PBE+D3(BJ) predicts that NaMgBO3 in C2/c has a computed largest energy gap near the Fermi level of 3.967 eV and a computed E_gap (HOMO-LUMO) of 3.967 eV.
r2SCAN meta-GGA predicts that AlInO6Sc2 in No. 146 has a computed largest energy gap near the Fermi level of 4.577 eV and a computed E_gap (HOMO-LUMO) of 4.577 eV.
HSE06@PBE predicts that a neutral native F interstitial in rutile magnesium fluoride (-2.4% biaxial strain in the (001) plane, 24-atom supercell) has a computed largest energy gap near the Fermi level of 5.845 eV, a computed E_gap (HOMO-LUMO) of 3.697 eV, a total magnetic moment per cell of 1 Bohr magnetons and a maximum spin magnetic moment on a single atom of 0.353 Bohr magnetons. When undoped MgF2 (P42/mnm) is measured, the optical gap is 11.8 eV (single crystal).
HSE06 hybrid DFT predicts that Sn substituting for In in InAlS3 in R3c (1 in 6) has a computed largest energy gap near the Fermi level of 1.200 eV, a computed E_gap (HOMO-LUMO) of 0.099 eV and a maximum spin magnetic moment on a single atom of 0.256 Bohr magnetons.
revTPSS predicts that a substitutional Ga impurity at the Si site in thortveitite-type yttrium disilicate (25% Ga doping) has a computed largest energy gap near the Fermi level of 4.630 eV and a computed E_gap (HOMO-LUMO) of 0.000 eV.
DFT (PBEsol) predicts that Cl6Cs2InLi in No. 225 has a computed largest energy gap near the Fermi level of 2.868 eV and a computed E_gap (HOMO-LUMO) of 2.868 eV.
HSE06+D3(BJ)-ATM predicts that a neutral missing Sn atom (site 5 of 5) in MgO6Sn5 in No. 8 (36 atoms per supercell) has a computed largest energy gap near the Fermi level of 1.126 eV and a computed E_gap (HOMO-LUMO) of 0.000 eV.
DFT (PBE) predicts that a neutral missing Cu atom in AlCu2InO4 in No. 58 (32 atoms per supercell) has a computed largest energy gap near the Fermi level of 1.289 eV and a computed E_gap (HOMO-LUMO) of 0.000 eV.